- amorphous Ga-Zn oxide (Ga:Zn = 1:1), O atom (bonded to 2 Ga and 1 Zn; 3.78 Å from the defect) at interstitial H (charge +1; as a hydroxyl; nearest metals Zn at 2.3 Å, Zn at 2.4 Å, Zn at 2.4 Å, Zn at 2.6 Å and Ga at 3.6 Å): DFT-r2SCAN (remark: such values missed their lab check; a learned potential made the glass) ¹⁷O NMR quadrupolar coupling parameter C_Q -5.56 MHz, electric-field-gradient (EFG) asymmetry η 0.32
- amorphous In-Ga-Zn oxide (In:Ga:Zn = 3:1:1), O atom (bonded to 3 In and 1 Ga; 3.42 Å from the defect) at interstitial H (charge +1; as a hydroxyl; nearest metals Zn at 2.2 Å, In at 2.4 Å, In at 2.6 Å, Ga at 2.6 Å and In at 2.9 Å): LAK on r2SCAN geometries (remark: such values missed their lab check; a learned potential made the glass) ¹⁷O NMR quadrupolar coupling parameter C_Q -2.49 MHz
- amorphous In-Ga mixed oxide with a molar In-to-Ga ratio of 1:1, O atom (bonded to 2 In and 1 Ga; 3.42 Å from the defect) at an O vacancy (charge 0; the missing O was bonded to 3 In and 1 Ga; nearest metals In at 1.6 Å, In at 2.0 Å, Ga at 2.4 Å, In at 2.4 Å and In at 3.7 Å): HSE06 on r2SCAN geometries (remark: such values missed their lab check; a learned potential made the glass) ¹⁷O NMR quadrupolar coupling parameter C_Q 2.69 MHz
- amorphous In-Ga mixed oxide with a molar In-to-Ga ratio of 3:1, O atom (bonded to 4 In at 2.15 to 2.35 Å), defect-free, quenched sample 5: r2SCAN with semicore states (remark: such values missed their lab check; a learned potential made the glass) ¹⁷O NMR quadrupolar coupling parameter C_Q 1.94 MHz